At the PBE0@PBE level, Mg3Pb3S4Se2 (space group Cm, monoclinic) shows a theoretical smallest direct gap of 2.398 eV. At the SevenNet-0 (machine-learned potential) level, 3R-AgScO2 shows a lowest optical phonon at the zone centre (negative if imaginary) of 91.07 cm⁻¹. According to PET-OMat-S (machine-learned potential), ScInBN3 (space group C2/m) has an energy of formation of -0.36 eV per atom. At the PBEsol level, LaScFe4 (space group F-43m) (+1% uniaxial strain along [001]) shows a density of states within about 0.2 eV of the Fermi level of 1.101 states/eV per atom, a spin polarisation near the Fermi level of -24.00 %, a largest spin moment on one atom of 1.911 μB, an energy relative to the unstrained cell of 0.370 meV/atom and a uniaxial stress, positive in tension of 0.819 GPa.